optB88-vdW run on AgHgSBr in Pmma, Au substituting for Hg (site 1 of 2), 12.5% Au finished: calculated max. energy gap near E_F = 1.118 eV, calculated E_gap (HOMO-LUMO) = 0.000 eV
HISS run on β-cristobalite SiO2 in I-42d, Se_{O}, sublattice concentration 1/16 finished: calculated max. energy gap near E_F = 6.178 eV, calculated E_gap (HOMO-LUMO) = 6.178 eV; vs experimental value: undoped SiO2 (amorphous, fused silica): band gap = 9.0 eV (298 K)
B3LYP run on perovskite ZnGeO3 in Pnma, Mg_{Ge}, sublattice concentration 1/8 finished: calculated max. energy gap near E_F = 3.304 eV, calculated E_gap (HOMO-LUMO) = 0.789 eV, total spin magnetic moment of the cell = 2 Bohr magnetons, maximum local spin moment = 0.241 Bohr magnetons
hybrid DFT (HSE06) run on Ag3CuIn4Te8 in P-4, Zr substituting for In (site 2 of 3), 1 in 8 finished: calculated max. energy gap near E_F = 0.632 eV, calculated E_gap (HOMO-LUMO) = 0.461 eV, total spin magnetic moment of the cell = 1 Bohr magnetons, maximum local spin moment = 0.636 Bohr magnetons
DFT (r2SCAN) run on KCuTe in P63/mmc, Cd_{Cu}, sublattice concentration 1/8 (remark: doubtful: the moment doesn't fit the electron count, so bands are partly filled on this k-mesh) finished: calculated max. energy gap near E_F = 0.479 eV, calculated E_gap (HOMO-LUMO) = 0.000 eV
r²SCAN-L run on cinnabar-type HgTe, Mg_{Hg}, 8.33% Mg-doped finished: calculated max. energy gap near E_F = 0.834 eV, calculated E_gap (HOMO-LUMO) = 0.834 eV; vs experimental value: undoped HgTe (phase not stated): band gap = 0.0 eV (zero-gap material)
B3LYP run on MgAl2O4 in I41/amd, Ag substituting for Al, 1 in 8 (remark: doubtful: the moment doesn't fit the electron count, so bands are partly filled on this k-mesh) finished: calculated max. energy gap near E_F = 3.485 eV, calculated E_gap (HOMO-LUMO) = 0.000 eV, total spin magnetic moment of the cell = 1 Bohr magnetons, maximum local spin moment = 0.380 Bohr magnetons
B1WC run on CuBSe2 in Pna21, Te_{Se} (site 1 of 2), sublattice concentration 1/16 finished: calculated max. energy gap near E_F = 2.573 eV, calculated E_gap (HOMO-LUMO) = 2.573 eV